When aqueous-phase B–O bond scission by OH⁻ in the borosilicate glass model cluster [BF₃-OSiH₃]⁻ (1 M etchant, +3 explicit H2O, direct reaction, no adduct formed) is calculated with r2SCAN-D4/SMD//B3LYP-D4 (remark: this method missed its lab check; the change with temperature is unreliable; continuum solvation is poor at so high a charge), the log10 of the pseudo-first-order Eyring rate constant per bond in s⁻¹ at 80 °C and 1 mol/L etchant is -15.1.
We ran r2SCAN-D4/SMD//B3LYP-D4 on the B-O bond-breaking step in the etching of borosilicate glass by aqueous H₃PO₄ + H₃O⁺ (cluster model BF₂-OSi(OH)₃) (3 additional explicit water molecules, 1 M preassociated etchant, associative pathway) (remark: this method missed its lab check; the change with temperature is unreliable) and found that its lg(k/s⁻¹) per bond from Eyring theory at 80 °C and c(preassociated etchant) = 1 mol/L is 5.5 and its lg(k/s⁻¹) per bond from Eyring theory at 160 °C and c(preassociated etchant) = 1 mol/L is 5.5.